Computed values

crystal & space group & case & method & remark & result \\
\hline
AlMe3 adsorbed on bare AlN(10-10) & - & coverage 1.08 per nm², reacted: split into AlC2H6 (on Al and N) and CH3 (on Al), 1 Al-C bond opened & r²SCAN+rVV10 & not checked against measurements; counts from the monomer, though the vapour can be largely dimers; other products may be lower & reactive adsorption energy from the gas (negative if exothermic) -3.50 eV \\
4H-SiC & P63mc & interstitial Au, net spin 1 μB at charge +2 and 0 μB at charge +1, in a metastable form at charge +1 & HISS & such values missed their lab check & vertical transition energy for radiative electron capture, initial charge state +2 2.60 eV; vertical defect-to-conduction-band transition energy, initial charge +1 3.30 eV; classical (Franck-Condon) emission energy for radiative hole capture at charge +1 0.38 eV; vertical valence-band-to-defect transition energy, initial charge +2 1.08 eV \\
amorphous InGaZnO4 (cooled at 270 K/ps) & - & O atom (bonded to 1 In, 1 Ga and 1 Zn; to 2 In, 1 Ga and 1 Zn without the defect; 3.29 Å from the defect) at an O vacancy holding two H (charge 0; as two H on metals; the missing O was bonded to 2 In and 2 Zn; nearest metals Zn at 1.8 Å, Zn at 2.0 Å, In at 2.2 Å, Ga at 3.4 Å and Ga at 3.5 Å) & r2SCAN & not checked against measurements; a learned potential made the glass; includes a lasting rearrangement of the glass; with the core hole its sign may differ & O 1s binding energy shift in the initial-state approximation, relative to the O mean in the pristine film -0.38 eV; ΔE$_B$(O 1s, initial state) with respect to the same site in the defect-free cell -0.28 eV \\
bare, unpassivated (110) GaAs & - & O atom (bonded to 3 Ga of the surface) of reacted O3 (split into O2 (on As and Ga) and O (on Ga)), adsorbed at a surface density of 0.74 × 10¹⁴ per cm² & r²SCAN ΔSCF on r²SCAN+rVV10 geometries & its lab check passed, but had no case like this; other products may be lower & O 1s core ionization energy (relative to the vacuum level of the surface with no adsorbate, calibrated using one experimental peak) 535.46 eV \\
gas-phase reaction Nb(NtBu)Br3 → Nb(NtBu)Br2 + Br & - & - & a collision-limit estimate on CCSD(T)//PBE0-D3(BJ) & not checked against measurements & log10 k$_∞$ (s⁻¹), upper bound, 200 °C -23.4; log10 k$_∞$ (s⁻¹), upper bound, 300 °C -16.1; log10 k$_∞$ (s⁻¹), upper bound, 400 °C -11.0 \\
gaseous CoMe & - & name: methylcobalt & PBE0-D3(BJ)//ωB97X-D3(BJ) & not checked against measurements; a ground state's spin is unsure & AEA 0.61 eV; VDE of the anion 0.67 eV \\
hexagonal Zr & P6$_3$/mmc, No. 194 & vacancy-mediated migration of Al, Zr-site substitutional–vacancy pair, vacancy also on the Zr site & RPBE on r²SCAN geometries & the same calculation in r2SCAN missed its lab check on differences between solutes & diffusion activation energy at the equilibrium vacancy concentration 3.08 eV; Q at fixed vacancy concentration 1.03 eV \\
CaSnO$_3$ in its perovskite form & - & equilibrium Pnma lattice, pseudocubic axes a, b, c from shortest to longest & r²SCAN+rVV10 & - & lattice parameter along the a axis 3.936 Å; cell parameter along the b axis 3.949 Å; cell parameter along the c axis 3.949 Å; unit-cell volume per formula unit (V/Z) 61.37 Å³ \\